Calculated properties

crystal & symmetry & theory & formation energy [eV per atom] \\
\hline
Nb3N & P-6m2 & r²SCAN+SOC & -0.46 \\
Ga2B2P3Sb & R3m & DFT (PBEsol) & -0.09 \\